First-principles data

1. cubic Ca₃NSb (#221), under uniaxial strain of +1.6% in the [001] direction, other dimensions fixed: RPBE hole conductivity effective mass (directional harmonic mean) 0.179 mₑ, E(ε) − E(0) 2.127 meV per atom, uniaxial stress (tension positive) 1.709 GPa
2. α-boron suboxide, under biaxial strain of -3% in the (0001) plane: PBE+D3 (remark: doubtful) hole conductivity effective mass (directional harmonic mean) 0.572 mₑ
3. YSc2InN4 (Cmmm): GGA-PBEsol (remark: doubtful) hole conductivity effective mass (directional harmonic mean) 0.414 mₑ
4. cubic scandium chloride (ScCl₃) (#221): MS2 (remark: doubtful) hole conductivity effective mass (directional harmonic mean) 1.712 mₑ
5. trigonal yttrium scandium aluminum nitride YScAlN₃ (#156): GGA-PBEsol (remark: doubtful: the gap is so narrow that the bands may be inverted) hole conductivity effective mass (directional harmonic mean) 0.425 mₑ
6. antifluorite Li2Te (Fm-3m), +2.4% uniaxial strain along [111], other dimensions held: GGA-PBEsol hole conductivity effective mass (directional harmonic mean) 0.458 mₑ, E(ε) − E(0) 2.174 meV per atom, uniaxial stress (tension positive) 1.270 GPa
7. tetragonal scandium gallium nitride Sc₂GaN₃ (#139), uniaxial [001] strain of -1.5%: GGA-PBE hole conductivity effective mass (directional harmonic mean) 0.354 mₑ
8. BeCdSSe (P3m1), -2.25% biaxial strain in the (0001) plane, other dimensions held: LDA hole conductivity effective mass (directional harmonic mean) 0.304 mₑ
9. aluminum arsenide (AlAs), uniaxial [001] strain of +1%: LDA hole conductivity effective mass (directional harmonic mean) 0.221 mₑ
10. PbSb2O6 (P-31m), +1% biaxial strain in the (0001) plane: GGA-PBEsol hole conductivity effective mass (directional harmonic mean) 0.686 mₑ, E(ε) − E(0) 2.307 meV per atom, average in-plane normal stress (+ tensile, − compressive) 2.654 GPa
11. calcite lutetium borate: r²SCAN hole conductivity effective mass (directional harmonic mean) 1.315 mₑ
12. rock-salt strontium selenide (#225): GGA-PBEsol hole conductivity effective mass (directional harmonic mean) 0.403 mₑ, shear modulus (VRH average) 29.27 GPa, E_Hill 72.32 GPa, C11 107.0 GPa, C12 14.83 GPa